First-principles data

With HSE, we obtain for the H-decorated V_O near the interface between amorphous Al2O3 and the (-201) face of β-Ga2O3 (distance from interface 1 into the amorphous Al2O3: 3.1 Å) (remark: one site in one model; the passivant doesn't stay bonded at the defect; this method missed its lab check) an isotropic Al-27 hyperfine coupling constant of the atom with the largest spin density, charge state +2 of 649.5 MHz.

Calculations on an intermediate in the gas-phase ligand metathesis TaH(CH3O)4 + BH3 → TaH2(CH3O)3 + BH2OCH3 (in the singlet state, with the new bonds and those yet to be cleaved) with ωB97M-V//ωB97X-D3(BJ) (remark: not checked against measurements) yield a relative enthalpy at 298 K (vs. separated reactants) of -130.4 kJ/mol.

Calculations on a Mo atom (in F6Mo; bonded to 6 F, and to O of the surface) of reacted MoF6 (split into F5MoO (with O from the slab, on Ga) and F (on Ga)) on β-phase Ga2O3 (010) facet with a hydroxyl layer of 5.8 terminally bound and 5.8 bridge-bonded OH per nm² (0.73 nm⁻² coverage) with r²SCAN ΔSCF on r²SCAN+rVV10 geometries (remark: its lab check passed, but had no case like this; its calibration, in a metal, may not carry over; other products may be lower; less sure, as electrons probably drifted into a level that the hole pulls down; functionals disagree widely; less sure for a transition metal in a compound) yield an E_B(Mo 3d5/2) (adsorbate-free surface E_vac = 0, calibrated to one experimental line) of 239.40 eV.

With harmonic transition-state theory on optB88-vdW//rev-vdW-DF2, we obtain for the reaction WCp2* → W(Cp)* + (Cp)* on W(110) (remark: the same calculation in rev-vdW-DF2 missed its lab check on barriers; an adsorbate's ring lies on the surface, and has nearly left its metal) a log₁₀ of the forward rate constant k_f (s⁻¹) at 200 °C of 4.7, a log₁₀ of the forward rate constant k_f (s⁻¹) at 300 °C of 6.2 and a log₁₀ of the forward rate constant k_f (s⁻¹) at 400 °C of 7.3.